Simulation summary

* 6-cation-layer free-standing (100) slab of α-PbO2-structured TiO2 (Pbcn), Miller indices referred to a 4.5 × 5.5 × 4.9 Å cell, 1 HF adsorbed per 27 Å² surface cell on each side: PBEsol on r²SCAN+rVV10 geometries (remark: not checked against measurements; these methods wrongly put other TiO2 phases below rutile) energy relative to the bulk rutile (P42/mnm) phase and free HF at 0 K 40.8 meV per cation, energy of the crystal that it was cut from relative to the bulk rutile (P42/mnm) phase -23.0 meV per cation